Within LAK on r2SCAN geometries, an O atom (bonded to 2 In and 1 Ga; 2.65 Å from the defect) at interstitial H (charge -1; as a hydroxyl; nearest metals Zn at 2.4 Å, Ga at 2.4 Å, Ga at 2.5 Å, In at 2.7 Å and Zn at 2.7 Å) in amorphous InGaZnO4 (cooled at 270 K/ps) (remark: such values missed their lab check; a learned potential made the glass; the structure isn't a minimum in HSE06; it may ionize in a larger cell; metals trap two of the electrons, and in HSE06 such forms are almost never as stable as charge +1) is found to have a quadrupole coupling C_Q of ¹⁷O of 3.62 MHz.